DFT results

Ti4Hg2InC3 [R3m, #160] | DFT-r2SCAN | density ρ: 8.43 g/cm³ | crystal binding energy relative to isolated atoms: 5.17 eV per atom | electronic DOS g(EF): 0.353 per eV per atom
In4Se3 (tetraindium triselenide) [P-3m1, #164] | r2SCAN+D4 | cell volume per atom: 31.3 Å^3/atom
Zr13Pd11Cu2Pb13 [R3], neutral Zr vacancy | DFT-r2SCAN | net moment change per monovacancy (ΔM_vac): 0.00 μ_B
Zr2Si3S (0 1 0) surface [Cmcm, #63] | DFT-r2SCAN (remark: on (010), next to S and Zr) | r2SCAN E_act for surface dissociation of H2 (gas-phase initial state): 1.67 eV | energy of the H2 dissociation transition state with the r2SCAN functional: 1.67 eV | E_ads(dissociated H2, adjacent fragments, r2SCAN): 1.44 eV
AlO(OH) (aluminium oxide hydroxide) [Pmn21, #31] | DD-r2SCANH | smallest vertical gap relative to the band gap Eg, both from DD-r2SCANH: 0.00 eV
Ta15C13 [Immm] | DFT-PBEsol | bulk modulus B: 319 GPa
delta-MoN [P63mc] | DFT-PBEsol | enthalpy of formation: -0.60 eV per atom [measured: MoN (phase not stated): formation enthalpy -70 kJ/mol, or -0.363 eV/atom]
CuMg2InS4 [I-42m, #121] | DFT-r2SCAN | bulk modulus B: 66 GPa
Ac2Pd2Pb [P4/mbm, #127] | DFT-r2SCAN | density ρ: 10.50 g/cm³ | ΔE vs. competing phases: -36 meV per atom | crystal binding energy relative to isolated atoms: 4.48 eV per atom | electronic DOS g(EF): 0.52 per eV per atom
Sc4Hf8Ta4C15 [P2/m, #10] | DFT-r2SCAN | density ρ: 10.75 g/cm³ | ΔE vs. competing phases: 13 meV per atom | crystal binding energy relative to isolated atoms: 7.81 eV per atom | electronic DOS g(EF): 0.19 per eV per atom
ordered Mg1.5Zn0.5SbN3 [P21, #4] | r2SCAN+rVV10 | bulk modulus B: 133 GPa
CrTi23O48 [Pmmm, #47] | r2SCAN+U | cell volume per atom: 10.4 Å^3/atom
Ni13Si3 [Im-3m, #229] | DFT-r2SCAN | modulus of rigidity (G): 103 GPa | Young's modulus E: 269 GPa
ordered Ge0.25Si0.75 [I-42d, #122] | r2SCAN+rVV10 | density ρ: 3.16 g/cm³ | ΔE vs. competing phases: 6 meV per atom | crystal binding energy relative to isolated atoms: 4.62 eV per atom
HgNiF6 [R-3, #148] | DFT-HSE06 | calculated Eg: 3.40 eV
Ba(O2)2 (barium superoxide) [C2/m, #12], treated as non-magnetic | r2SCAN+rVV10 | enthalpy of formation: -1.30 eV per atom
Cu2Mo4O13 [P2/c] | DFT-r2SCAN | cell volume per atom: 14.5 Å^3/atom
Cu24Al7Sn [I4/mmm, #139] | DFT-r2SCAN | density ρ: 7.73 g/cm³ | ΔE vs. competing phases: 20 meV per atom | crystal binding energy relative to isolated atoms: 3.97 eV per atom | electronic DOS g(EF): 0.28 per eV per atom
TlCuF3 [I4/mcm, #140] | DFT-r2SCAN | cell volume per atom: 14.4 Å^3/atom
Li2Be2O3 [Cmc21] | DFT-HSE06 | calculated minimum vertical gap between the valence and conduction bands: 8.18 eV
Na3NbSe4 (1 0 1) surface [P-421c, #114], against: InP | band alignment (HSE06, as a correction to r2SCAN+rVV10) (remark: about 1.5 eV more on a face of like energy) | hole barrier height Φh from InP (HSE06, most stable facet): -0.76 eV
Bi4Nb10WTcO36 [P-1] | DFT-r2SCAN (remark: the magnetic order is undecided) | total magnetic moment per atom: 0.06 μ_B/atom
RbNbTeO6 [P-4m2, #115] | r2SCAN+rVV10 | enthalpy of formation: -2.08 eV per atom
ordered CaMg0.5Hg1.5O3 [P63/mcm, #193] | DFT-HSE06 | calculated Eg: 3.59 eV
Fe3CoSi4 [R3, #146] | DFT-r2SCAN | modulus of rigidity (G): 123 GPa | Young's modulus E: 312 GPa
BaCa2O3 [P-3m1, #164] | DFT-r2SCAN | enthalpy of formation: -2.99 eV per atom
InAsSe3 (0 0 1) surface [P21/m, #11] | r2SCAN+rVV10 | surface energy per unit area: 0.16 J/m²
Hf4In2C3Sb2 [P-3m1, #164] | r2SCAN+rVV10 | density ρ: 9.94 g/cm³ | ΔE vs. competing phases: 50 meV per atom | crystal binding energy relative to isolated atoms: 6.26 eV per atom | electronic DOS g(EF): 0.31 per eV per atom
NaY3Sc4Si3Te [P4/nmm, #129] | DFT-r2SCAN | enthalpy of formation: -0.72 eV per atom
KW3Te3 (0 0 1) surface [Pnma, #62] | r2SCAN+rVV10 | work function φ: 2.92 eV
TlIn3O4(OH)4 (1 0 -1) surface [P-1, #2] | r2SCAN+rVV10 (remark: from the mean of two faces 0.3 eV apart; about 0.5 eV less on a face of like energy; the crystal distorts in a learned potential) | semilocal ionization energy: 7.18 eV | electron affinity χ from a semilocal functional: 5.38 eV
Ca2AsN [I4/mmm] | DFT-r2SCAN | density ρ: 3.25 g/cm³ | ΔE vs. competing phases: 58 meV per atom | crystal binding energy relative to isolated atoms: 4.05 eV per atom | electronic DOS g(EF): 0.44 per eV per atom